C2H6Hg [P21/c] was studied in CAM-B3LYP, where its calculated minimum direct band gap equals 8.204 eV.

Ge2SnTe4 [C2/m] ((001) biaxial strain, ε = -1.6%) was studied in PET-MAD-S 1.6 (machine-learned potential), where its energy difference ΔE with respect to the unstrained lattice equals 2.648 meV per atom and its mean biaxial stress (tension positive) equals -0.869 GPa.